CsMgIrCl₆ in P312 | GGA-PBEsol (remark: doubtful) | reciprocal of the direction-averaged inverse hole effective mass: 3.254 m_0
Be₄Mg₂SeTe₅ in Cm, at 3 GPa | LAK (remark: doubtful) | reciprocal of the direction-averaged inverse hole effective mass: 0.398 m_0
C₁₉H₁₄F₆N₂ in P1̄ | MGGAC (remark: doubtful) | reciprocal of the direction-averaged inverse hole effective mass: 6.153 m_0
Mg₂HgSe₂Te in Cm | optB88-vdW (remark: doubtful) | reciprocal of the direction-averaged inverse hole effective mass: 0.330 m_0
ordered GeSe₀.₅Te₀.₅, isolated sheet, uniaxial ε = +1.5% along the shortest lattice translation | GLLB-SC | reciprocal of the direction-averaged inverse hole effective mass: 0.138 m_0
CsMg₃CdSb₃ in Pmm2 | r²SCAN+D3(BJ) | reciprocal of the direction-averaged inverse hole effective mass: 0.344 m_0
SrLa₂SnO₆ in R3̄, with the lattice vectors of CaLa₂SnO₆ | GGA-PBEsol | reciprocal of the direction-averaged inverse hole effective mass: 1.082 m_0
RaAs2O6 in P-31m, +1.6% uniaxial strain along [1-100] | GGA-PBEsol (remark: doubtful) | reciprocal of the direction-averaged inverse hole effective mass: 2.164 m_0
HgCl2 in Cmc21, on the lattice of HgBr2 | rev-vdW-DF2 (remark: doubtful) | reciprocal of the direction-averaged inverse hole effective mass: 1.635 m_0
PbZn₂O₃ in Immm | AM05 | reciprocal of the direction-averaged inverse hole effective mass: 0.781 m_0
Na₃Ba₃As₂Bi in P6̄2m, at 1.5 GPa | BEEF-vdW | reciprocal of the direction-averaged inverse hole effective mass: 0.265 m_0
Hf₂Si₅C₇ in R3m | r²SCAN | reciprocal of the direction-averaged inverse hole effective mass: 0.805 m_0
Zn₃TlInSe₆ in R3 | GGA-PBEsol | reciprocal of the direction-averaged inverse hole effective mass: 0.146 m_0
alpha-WO₃ in P4/nmm, [100], [001] shear strain component = +6.75% | HSE (remark: doubtful) | reciprocal of the direction-averaged inverse hole effective mass: 1.532 m_0
MgPb₄S₂Se₃ in R3m | MGGAC | reciprocal of the direction-averaged inverse hole effective mass: 0.939 m_0
SrCu2O2 in I41/amd, +1.5% uniaxial strain along [110] | DFT-LDA | reciprocal of the direction-averaged inverse hole effective mass: 0.769 m_0
CaPb₂Te₃ in Immm | GGA-PBEsol | reciprocal of the direction-averaged inverse hole effective mass: 0.154 m_0 | modulus of rigidity (Hill average): 24.37 GPa | polycrystalline Young's modulus (Hill): 61.61 GPa | VRH Poisson's ratio: 0.264 | isotropic aggregate VP: 3.285 km s⁻¹
BiNSe2F6 in Cmmm | r²SCAN+D3(BJ) (remark: doubtful: two programs disagree under rev-vdW-DF2) | reciprocal of the direction-averaged inverse hole effective mass: 0.427 m_0
CsRbAg₆Te₄ in C2/m, under uniaxial strain of +1.6% in the [001] direction, other dimensions fixed | r²SCAN (remark: doubtful: the result may have an error that comes from the set-up or the analysis) | reciprocal of the direction-averaged inverse hole effective mass: 0.570 m_0
CsBaBi in P4/nmm, at 3 GPa | r²SCAN | reciprocal of the direction-averaged inverse hole effective mass: 0.674 m_0 | modulus of rigidity (Hill average): 3.79 GPa | polycrystalline Young's modulus (Hill): 10.76 GPa | elastic stiffness constant C11: 30.84 GPa | elastic stiffness constant C12: 15.58 GPa
orthorhombic ZnGeN₂, ε_[001] = -1%, uniaxial | r²SCAN | reciprocal of the direction-averaged inverse hole effective mass: 0.496 m_0 | strain energy per atom: 1.293 meV/atom | axial stress under uniaxial loading (tensile positive): -3.562 GPa
demicheleite-(I) (BiSI) in Pnma | rev-vdW-DF2 (remark: doubtful) | reciprocal of the direction-averaged inverse hole effective mass: 0.681 m_0
In2SSeTe in Pm | r²SCAN+D3(BJ) | reciprocal of the direction-averaged inverse hole effective mass: 0.456 m_0
Sr₂HfTiO₆ in Fm3̄m, at 10 GPa | GGA-PBEsol (remark: doubtful) | reciprocal of the direction-averaged inverse hole effective mass: 1.150 m_0
NaBiSn2O6 in P4/mmm | r²SCAN+rVV10 (remark: doubtful) | reciprocal of the direction-averaged inverse hole effective mass: 1.565 m_0
LiNa₂AgO₂ in I4/mmm | GGA-PBEsol (remark: doubtful) | reciprocal of the direction-averaged inverse hole effective mass: 2.063 m_0
Sr4BiBr5 in C2/m | BLYP | reciprocal of the direction-averaged inverse hole effective mass: 0.552 m_0
Lu2CCl2 in R-3m, at 3 GPa | rev-vdW-DF2 (remark: doubtful) | reciprocal of the direction-averaged inverse hole effective mass: 0.857 m_0
Y₂SiCrO₈ in I4̄, with the lattice vectors of Y₂SiMoO₈ | r²SCAN (remark: doubtful) | reciprocal of the direction-averaged inverse hole effective mass: 4.341 m_0
PF₃ in P6₃, at 4 GPa | r²SCAN+D3(BJ) (remark: doubtful) | reciprocal of the direction-averaged inverse hole effective mass: 5.582 m_0
W₃CrO₁₂ in Cm | rev-vdW-DF2 (remark: doubtful: the cells may differ in a second way, such as a distortion that only some of them made, so their differences needn't come from the stated change) | reciprocal of the direction-averaged inverse hole effective mass: 1.649 m_0
ZrGeSi₂O₈ in Pm | LAK | reciprocal of the direction-averaged inverse hole effective mass: 1.703 m_0